DFT results

a-InGaZnO4, Zn atom (neighbours O at 1.86, 1.88 and 1.98 Å; nearest metal Zn at 2.89 Å; 2.18 Å from the defect) at an O vacancy (charge +1; the missing O was bonded to 2 In, 1 Ga and 1 Zn; nearest metals Zn at 2.2 Å, In at 2.2 Å, In at 2.4 Å, Ga at 2.8 Å and Zn at 3.2 Å); LAK on r2SCAN geometries (remark: a learned potential made the glass; it may ionize in a larger cell; this form is never the stable one in HSE06); net s spin on the atom (in its PAW sphere): 0.007 electrons; net p spin on the atom (in its PAW sphere): 0.011 electrons; net d spin on the atom (in its PAW sphere): 0.010 electrons
the gas-phase reaction Si(CH3)2(N(CH3)2)2 + cyclo[OSiH2OSiH2] → Si(CH3)2(N(CH3)2)(OSiH2OSiH2N(CH3)2), second reactant: a molecular model of a siloxane ring of two Si; surface modeled: silica; transition-state theory with Eckart tunneling on r2SCAN-D4//ωB97X-D3(BJ) (remark: not checked against measurements; overstated, as the saddle lies below the reactants); log10 of the rate constant in cm³ molecule⁻¹ s⁻¹ (100 °C, high-pressure limit): -18.5; log10 of the rate constant in cm³ molecule⁻¹ s⁻¹ (200 °C, high-pressure limit): -18.1; log10 of the rate constant in cm³ molecule⁻¹ s⁻¹ (300 °C, high-pressure limit): -17.7; log10 of the rate constant in cm³ molecule⁻¹ s⁻¹ (400 °C, high-pressure limit): -17.4
sulfur–molybdenum neutral-atom pair in isolation, lowest-energy electronic solution found; scalar-relativistic r2SCAN; energy of the next electron configuration found above the lowest (1.5 Å apart): 0.23 eV; energy of the next electron configuration found above the lowest (1.6 Å apart): 0.05 eV; energy of the next electron configuration found above the lowest (1.8 Å apart): 0.48 eV; energy of the next electron configuration found above the lowest (2 Å apart): 0.91 eV
anatase TiO2 (I41/amd, no. 141), Mg_{Ti}-F_{O} associate, charge -1, atom: Mg with 5 O at 1.99 to 2.10 Å and 1 F at 2.09 Å, part of the defect; r2SCAN ΔSCF (remark: such values missed their lab check, which had only other elements; the frozen core may make Mg's shifts 10 to 20% too large); core-level Mg 2p binding-energy shift (relative to Mg on Ti's site at charge -2): 0.38 eV; initial-state part of the Mg 2p shift (relative to Mg on Ti's site at charge -2): 0.29 eV; final-state (screening) part of the Mg 2p shift (relative to Mg on Ti's site at charge -2): 0.09 eV
complexation of aqueous [TiF3(OH)(H2O)2] by HF to form [TiF4(H2O)2] with loss of H2O; DLPNO-CCSD(T)/CBS//B3LYP-D4 plus ωB97M-V/SMD solvation with no outer waters (remark: not checked against measurements, and ωB97M-V/SMD's mean absolute error on binding constants is 8.1 log units); log10 of the equilibrium constant at 25 °C: 6.8
monoclinic Al7ScN8 (Cm, no. 8), H_{N}, ordered alloy, Wyckoff position 4b coordinated by 3 Al and 1 Sc atoms at 1.91 Å on average; r2SCAN; unpaired electrons (charge +2): 0.0; unpaired electrons (charge +1): 1; unpaired electrons (charge 0): 0.0; unpaired electrons (charge -1): 1; unpaired electrons (charge -2): 0.0; local moment on the H atom (charge +1, in its PAW sphere): 0.01 μB
monoclinic Al7InN8 (Cm, no. 8), S_{N}, atomically ordered alloy, substitution at the 2a Wyckoff site, 4 neighbouring Al atoms, average site–Al distance 1.94 Å; DD-RSH-CAM + a hydrogenic model with r2SCAN's band mass (remark: this method missed its lab check); transition level above valence band (+1/0): 5.17 eV; transition level below conduction band (+1/0): 0.05 eV
bare Cu(111), RuO4 adsorbed on a full inhibitor layer of butanoic acid (bound by nPrCOOH → C4H7O2* + ½ H2; 6.1 per nm²), 1.48 nm² cell; rev-vdW-DF2//r2SCAN+rVV10 (remark: not checked against measurements; it binds more strongly between the inhibitors; the adsorbed precursor is ionized, so this holds only at about one per cell); molecular adsorption energy (negative if bound): -0.55 eV
amorphous In-Ga oxide (In:Ga = 2:1), O atom (bonded to 1 In and 2 Ga; 2.87 Å from the defect) at an O vacancy (charge 0; the missing O was bonded to 1 In and 2 Ga; nearest metals In at 1.7 Å, Ga at 1.8 Å, Ga at 2.5 Å, Ga at 3.3 Å and In at 3.4 Å); r2SCAN (remark: such values missed their lab check; a learned potential made the glass; includes a lasting rearrangement of the glass); quadrupole coupling C_Q of ¹⁷O: 4.86 MHz; field-gradient asymmetry η: 0.11
alpha-quartz SiO2 (P3221, no. 154), H_{i}-C_{O} associate, total magnetic moment 1 μB for q = 0 and 0 μB for q = -1; r2SCAN (remark: this method missed its lab check); transition level above valence band (0/-1): 4.32 eV; transition level below conduction band (0/-1): 2.29 eV
Sb-doped Si3Ge (P-4m2, 2.08% of Ge sites substituted, 2.5×10²⁰ cm⁻³), ordered alloy phase, periodic dopants in the neutral charge state, undoped r2SCAN lattice vectors, spin-orbit effects omitted; r2SCAN (remark: not checked against measurements); Fermi level above the conduction band edge (undoped host with as many electrons in rigid bands): 0.253 eV; density of states at the Fermi level (undoped host with as many electrons in rigid bands): 2.5e+21 per eV per cm³
gaseous TiF(NH2), name: amidofluorotitanium; ωB97X-D3(BJ); Ti-F distance: 1.817 Å; Ti-N distance: 1.918 Å; F-Ti-N angle: 136 degrees